Simulation summary

Crystal; Symmetry; System; Method; Remark; 300 K Seebeck coefficient when doped to 1e+18 carriers per cubic centimeter [uV/K]; 300 K Seebeck coefficient when doped to 1e+19 carriers per cubic centimeter [uV/K]; 300 K Seebeck coefficient when doped to 1e+20 carriers per cubic centimeter [uV/K]; 300 K Seebeck coefficient when doped to 1e+21 carriers per cubic centimeter [uV/K]
monoclinic SSe; C2; electron carriers; r2SCAN + SOC; -; -591; -395; -216; -73
cubic Al6Ca4O12Te; I-43m; hole transport; HSE06 + SOC; The holes are so heavy that they may hop rather than move in bands, which the calculation assumes; 777; 579; 380; 174